GGA-PBEsol run on LaYCu₂O₄ in P3̄m1 finished: average electron effective mass = 0.85 mₑ
GGA-PBEsol run on ZrSi₂O₆ in P3̄1m finished: average electron effective mass = 0.99 mₑ